First-principles data

## RuAg2CuO4 (space group P2/m)
DFT (r2SCAN) results
density: 7.314 g/cm³
mean distance to the nearest neighbour: 2.018 Å
lattice constant a: 5.505 Å
lattice constant b: 2.930 Å
lattice constant c: 6.649 Å
β of the conventional cell: 109.8 °

## Nb3Ga2 (space group P4/mbm, No. 127)
HSE03 results
computed band gap: 0.00 eV